Formula  Symmetry  Functional  Mass density [g/cm³]  Mean NN distance [Å]  Unit-cell parameter a [Å]  Lattice parameter b [Å]  c-axis length [Å]  β (conventional cell) [deg]
ordered Zr$_{0.5}$Ti$_{0.5}$Cl$_{4}$  P2, no. 3  PBE+D3(BJ)  2.681  2.326  6.061  7.317  6.206  107.9